| formula | symmetry | method | B0 [GPa] |
|---|---|---|---|
| Bi16Ge16TcTe47 | P1 | r²SCAN+rVV10 | 23 |
| Ag(C6H6)(ClO4) | Cmcm | r²SCAN+rVV10 | 23 |
| Sc5SiTe5 | C2/m | r²SCAN | 58 |
| monoclinic NbTe2 | C2/m | r²SCAN+D4 | 38 |